cubic CsYbCl$_3$ by BLYP+D3(BJ) (remark: doubtful) => total (electronic + ionic) dielectric constant 9.6
double perovskite Ba$_2$ScNbO$_6$ (Fm$\bar{3}$m) by DFT-r2SCAN => total (electronic + ionic) dielectric constant 47.2 [experiment: Ba2ScNbO6 (phase not stated): static permittivity = 35.7 (ceramic, microwave)]
Cs$_2$Rb$_2$BeAsP (R3m), (0001) biaxial strain, ε = +1.5% by r2SCAN+D3(BJ)-ATM => total (electronic + ionic) dielectric constant 8.5
BaSrCdAs$_2$ (Cmc2$_1$), lattice fixed to that of BaSrMgAs$_2$ by DFT-r2SCAN (remark: doubtful) => total (electronic + ionic) dielectric constant 16.6
Cu$_4$TiTe$_4$ (I$\bar{4}$2m) by DFT-PBEsol (remark: doubtful) => total (electronic + ionic) dielectric constant 14.3
CdGeTeO6 (P312) by DFT-PBEsol => total (electronic + ionic) dielectric constant 11.3
MgCu$_2$HfTe$_4$ (I$\bar{4}$2m), (001) biaxial strain, ε = -1% by DFT-PBEsol (remark: doubtful) => total (electronic + ionic) dielectric constant 12.5
CaAs$_2$O$_6$ (P$\bar{3}$1m) by DFT-PBEsol => total (electronic + ionic) dielectric constant 10.5
ordered Al$_{1.5}$In$_{0.5}$S$_2$Se (Cm) by DFT-PBEsol => total (electronic + ionic) dielectric constant 7.9
Cs$_2$CdS$_2$ (Ibam), (010) biaxial strain, ε = +0.8% by DFT-PBEsol => total (electronic + ionic) dielectric constant 10.0
LiCuAl$_2$Se$_4$ (I$\bar{4}$2m) by DFT-PBEsol => total (electronic + ionic) dielectric constant 8.7
InGa3Al2P6 (P3m1) by DFT-r2SCAN => total (electronic + ionic) dielectric constant 10.8
MgAl$_2$Se$_4$ (I$\bar{4}$2m), (001) biaxial strain, ε = +3% by DFT (LDA) => total (electronic + ionic) dielectric constant 8.6
scandium monosilicate (I4$_1$/amd) by DFT-PBEsol => total (electronic + ionic) dielectric constant 15.0
Tl$_2$ZrF$_6$ (P$\bar{3}$m1), P = 7.5 GPa by SOGGA => total (electronic + ionic) dielectric constant 16.4
CdZn$_5$S$_4$Se$_2$ (P3m1), lattice fixed to that of MgZn$_5$S$_4$Se$_2$ by DFT-r2SCAN => total (electronic + ionic) dielectric constant 8.9